When an As vacancy near the interface of Al2O3 on As-terminated In0.5Ga0.5As(001) (9.7 Å into the In0.5Ga0.5As from interface 1, the upper As-terminated (001) face of In0.5Ga0.5As against Al2O3, at a site bonded to 2 Ga + 2 In, Fermi level at the VBM of In0.5Ga0.5As, against grey As) is calculated with HISS (remark: one site in one model; the defect moves or rebonds away from this site; not converged with the cell's size; not checked against measurements), the formation energy (charge -3) is 6.68 eV. We ran HISS on a germanium vacancy (V_Ge) near the interface of SiO2 with (001)-oriented Si0.75Ge0.25 biaxially strained to match silicon (2.1 Å into the Si0.75Ge0.25 from interface 1, at a site bonded to 1 Ge + 3 Si, Fermi level at the VBM of Si0.75Ge0.25, against Ge) (remark: one site in one model; the defect moves or rebonds away from this site; includes a wider rearrangement of the stack; its rebonding leaves an atom further out short of a bond; not checked against measurements) and found that its formation energy (charge +1) is 2.20 eV and its formation energy (charge -1) is 2.81 eV. We ran RPBE//rev-vdW-DF2 on atomic H adsorbed on Si-terminated tetragonal MoSi2(112) precovered with 7.3 O per nm² (1.24 nm² cell) (remark: the same calculation in rev-vdW-DF2 missed its lab check on clean surfaces; the surface itself rearranges; the layer rearranges into a lower form than its reference; may include a further rebuilding of the surface) and found that its formation energy (against H2(g)) is 0.23 eV and its change in adsorption energy from the clean surface (positive if weaker) is 0.70 eV. When V_O near the SiO2/Ge(001) interface (2.8 Å into the amorphous SiO2 from interface 2, at a site bonded to 2 Si, Fermi level at the VBM of Ge, against O2 molecules) is calculated with HISS (remark: one site in one model; not converged with the cell's size; not checked against measurements), the formation energy (charge +2) is 7.62 eV. We ran r2SCAN on V_O near the HfO2/Ge(001) interface (1.2 Å into the amorphous HfO2 from interface 1, the upper (001) face of Ge against HfO2, at a site bonded to 1 Ge + 1 Hf, Fermi level at the VBM of Ge, against O2 molecules) (remark: one site in one model; not converged with the cell's size; not checked against measurements) and found that its formation energy (charge +1) is 3.13 eV. When O-vacancy defect in an a-Ga-Sn-O film composition of Ga:Sn = 1:1 (atomic) (mean over sites, Fermi level at the conduction band minimum, against ½O2) is calculated with r2SCAN (remark: a learned potential made the glass; not checked against measurements; some of its traps are shallow in r2SCAN, and may ionise in a larger cell; at some sites another trap is over 1 eV lower), the formation energy (charge 0) is 3.38 eV. When V_Ga near the interface of Al2SiO5 with the (0001) face of GaN (6.1 Å into the GaN from interface 1, the Ga face, (0001), of GaN against Al2SiO5, at a site bonded to 4 N, Fermi level at the VBM of GaN, against α-Ga) is calculated with HISS (remark: one site in one model; a hybrid's energy for a metal is a doubtful reference; not checked against measurements), the formation energy (charge 0) is 8.17 eV, the formation energy (charge -1) is 9.84 eV, the formation energy (charge -2) is 12.14 eV and the formation energy (charge -3) is 14.88 eV. When near-interface Mg_Hf in an a-HfO2/a-InGaZn4O7 stack (0.7 Å into the amorphous HfO2 from interface 1, at a site bonded to 5 O, Fermi level at the VBM of amorphous InGaZn4O7, against hcp Mg and hcp Hf) is calculated with r2SCAN (remark: one site in one model; not converged with the cell's size; not checked against measurements), the formation energy (charge +2) is 4.82 eV and the formation energy (charge -2) is 7.37 eV. When adsorbed CH2NH2 on the Al-terminated ZrAl3(110) slab in the D0₂₃ structure is calculated with optB88-vdW//rev-vdW-DF2 (remark: the same calculation in rev-vdW-DF2 missed its lab check), the formation energy (against CH4(g), NH3(g) and H2(g)) is 0.02 eV. We ran r2SCAN on Ga on Si's site near the interface of pseudomorphic Si0.75Ge0.25 on Si(001) (2.1 Å into the Si0.75Ge0.25 from interface 1, at a site bonded to 4 Si, Fermi level at the VBM of Si0.75Ge0.25, against α-Ga and Si) (remark: one site in one model; not checked against measurements) and found that its formation energy (charge -1) is 0.55 eV. We ran rev-vdW-DF2 on Ir–(cyclic CCHCHCHCH) fragment on the Ir(100) surface (remark: this method missed its lab check; an adsorbate's ring lies on the surface, and has nearly left its metal) and found that its formation energy (against Ir(s), CH4(g) and H2(g)) is 4.71 eV. When interstitial O near the interface of orthorhombic Hf0.5Zr0.5O2(100) on amorphous SiO2 (0.8 Å into the amorphous SiO2 from interface 2, bonded to 1 O + 1 Si at charge +2, bonded to 1 Hf + 2 Si at charge -2, Fermi level at the VBM of orthorhombic Hf0.5Zr0.5O2, against O2 molecules) is calculated with r2SCAN (remark: one site in one model; includes a wider rearrangement of the stack; its rebonding leaves an atom further out short of a bond; not checked against measurements), the formation energy (charge +2) is -0.82 eV. We ran r²SCAN+rVV10//rev-vdW-DF2 on TaBr adsorbed on the Al-terminated Al3Ta(110) surface pre-covered by 2.9 I nm⁻² (1.4 nm² cell) (remark: the same calculation in rev-vdW-DF2 missed its lab check on clean surfaces; an adsorbed state may be short-lived) and found that its formation energy (against Ta(s), HBr(g) and H2(g)) is -0.82 eV and its change in adsorption energy from the clean surface (positive if weaker) is -0.48 eV. When SiHCl2 adsorbed on Si-terminated TaSi2(10-12) precovered with 3.9 N(CH3)2 per nm² (1.53 nm² cell) is calculated with optB88-vdW//rev-vdW-DF2 (remark: the same calculation in rev-vdW-DF2 missed its lab check on clean surfaces; the layer rearranges into a higher form than its reference, and a lower one may exist), the formation energy (against HCl(g), SiH4(g) and H2(g)) is -1.81 eV. We ran rev-vdW-DF2 on RhO(EtCp) adsorbed on Rh(100) (remark: this method missed its lab check; a bond is so stretched that an adsorbate may be little more than its pieces) and found that its formation energy (against Rh(s), CH4(g), H2O(g) and H2(g)) is 5.63 eV. When oxygen vacancy near the interface of (0001)-oriented GaN with HfO2 (3.7 Å into the amorphous HfO2 from interface 1, the Ga face, (0001), of GaN against HfO2, at a site bonded to 3 Hf, Fermi level at the VBM of GaN, against O2 molecules) is calculated with HISS (remark: one site in one model; not checked against measurements), the formation energy (charge 0) is 6.64 eV. We ran r2SCAN on V_O near the a-La2O3/a-SiO2 interface (0.8 Å into the amorphous La2O3 from interface 2, at a site bonded to 3 La + 1 Si, Fermi level at the VBM of amorphous La2O3, against O2 molecules) (remark: one site in one model; the defect moves or rebonds away from this site; not converged with the cell's size; not checked against measurements) and found that its formation energy (charge +1) is 4.34 eV. When a-InGaZnO (In:Ga:Zn = 2:1:3) with one O atom replaced by F (at an O site originally bonded to Zn at 1.88 Å, Zn at 1.92 Å, In at 2.04 Å, Fermi level at the conduction band minimum, against ½F2 and ½O2) is calculated with HSE06 (remark: a learned potential made the glass; not checked against measurements; one site in one model; includes a lasting rearrangement of the glass), the formation energy (charge +1) is -1.19 eV. We ran RPBE//rev-vdW-DF2 on NH2 adsorbed on Mo(321) with a precoverage of 14.4 NH nm⁻² (1.11 nm² cell) (remark: the same calculation in rev-vdW-DF2 missed its lab check on clean surfaces; the search may have missed a lower arrangement of the layer) and found that its formation energy (against NH3(g) and H2(g)) is -0.72 eV and its change in adsorption energy from the clean surface (positive if weaker) is 0.59 eV. When SiH2CH3 adsorbed on the Ni/Si-terminated (111) surface of NiSi precovered with 1.9 dmap per nm² (1.54 nm² cell, dmap: 1-dimethylamino-2-propoxide) is calculated with RPBE//rev-vdW-DF2 (remark: the same calculation in rev-vdW-DF2 missed its lab check on clean surfaces; the layer has a lower arrangement that the search missed), the formation energy (against CH4(g), SiH4(g) and H2(g)) is -0.16 eV. When Cu(P(CH3)3) adsorbed on Al/Cu-terminated η2-CuAl(001) (axes b < c < a) is calculated with rev-vdW-DF2 (remark: this method missed its lab check), the formation energy (against Cu(s), CH4(g), PH3(g) and H2(g)) is 0.20 eV. We ran optB88-vdW//rev-vdW-DF2 on adsorbed CH2OH on Ru(0001) with preadsorbed O at 11.8 atoms/nm² (1.02 nm² cell) (remark: the same calculation in rev-vdW-DF2 missed its lab check on clean surfaces) and found that its formation energy (against CH4(g), H2O(g) and H2(g)) is 1.17 eV and its change in adsorption energy from the clean surface (positive if weaker) is 0.35 eV. When interstitial H in amorphous In-Ga-Sn-Zn oxide (In:Ga:Sn:Zn = 2:1:1:2) (mean over sites, Fermi level at the conduction band minimum, against ½H2) is calculated with r2SCAN (remark: a learned potential made the glass; not checked against measurements), the formation energy (charge +1) is -1.03 eV and the formation energy (charge -1, counting only the hydride at -1) is 1.43 eV. When a single H2O inserted into amorphous In-Ga-Zn oxide (1:4:1 cation ratio) as an intact molecule or an OH pair (at a site beside a void where it rests at charge 0 as two hydroxyls, with O bonded to Zn at 2.01 Å, Zn at 2.08 Å, In at 2.17 Å, and O bonded to Ga at 1.98 Å, Ga at 1.98 Å, Fermi level at the conduction band minimum, against water vapour) is calculated with HISS (remark: a learned potential made the glass; not checked against measurements, and a related check on crystals missed; without dispersion; one site in one model), the formation energy (charge 0) is -0.21 eV.